Computed values

ωB97X-D3(BJ) run on gaseous TeI3⁻, singlet, anion of: tellurium triiodide finished: shortest Te-I distance (center to ligand) = 2.661 Å, longest Te-I distance (center to ligand) = 2.891 Å, smallest I-Te-I angle = 92 degrees, largest I-Te-I angle = 177 degrees
ωB97X-D3(BJ) run on gaseous TeI4⁻, doublet, anion of: tellurium tetraiodide finished: shortest Te-I distance (center to ligand) = 2.809 Å, longest Te-I distance (center to ligand) = 2.820 Å, smallest I-Te-I angle = 88 degrees, largest I-Te-I angle = 163 degrees
ωB97X-D3(BJ) run on gaseous TeI4, name: tellurium tetraiodide finished: shortest Te-I distance (center to ligand) = 2.629 Å, longest Te-I distance (center to ligand) = 2.807 Å, smallest I-Te-I angle = 90 degrees, largest I-Te-I angle = 180 degrees
ωB97X-D3(BJ) run on gaseous TeI4⁺, doublet, rearranged, cation of: tellurium tetraiodide finished: shortest Te-I distance = 2.588 Å